Calculated properties

PET-OMat-S (machine-learned potential) predicts that CoPtCu6 [P-6m2] has a bulk modulus of 153 GPa.
Measurements on WC (WC-type (Bh), P-6m2) find a bulk modulus of 384 GPa (given as compressive modulus). DFT-PBEsol gives WC [P4/nmm] a bulk modulus of 386 GPa.